With r2SCAN, we obtain for Ag3BO3 (R-3c) a r2SCAN electronic dielectric constant of 5.00. With r2SCAN, we obtain for tetragonal Mn2Fe (I4/mmm) an enthalpy of formation of 0.1 eV per atom. Calculations on hexagonal Hf4Al3 (P6/mmm) with a learned potential, at 300 K with vibrations, on a structure that the potential relaxed and DFT didn't yield a finite-temperature volume V at 300 K (MLIP, vibrations included) of 19.19 Å^3/atom. With r2SCAN, we obtain for Nb2GeC MAX phase (P63/mmc) an enthalpy of formation of -0.6 eV per atom.